Calculations on a neutral vacant S site (Va_{S}) (site 1 of 2) in a sheet of Sb₂SSeTe (20-atom cell) with LDA yield an electron affinity (EA) of 4.58 eV.
Calculations on the (110) surface plane of cubic TaMoNiAl (F4̄3m) (4.3 Å film) with HSE yield a computed band gap of 0.00 eV.
Calculations on P replacing S (P_{S}) (site 2 of 5) in monoclinic Sn₂Pt₂S₅Se₃ (Pm) (1 in 10) with r2SCAN+D3(BJ)-ATM yield a computed energy separation between the highest filled and lowest empty states of 0.168 eV.
Calculations on DyAgSi (P-62m) with r²SCAN yield an atomic volume of 20.1 Å3/atom.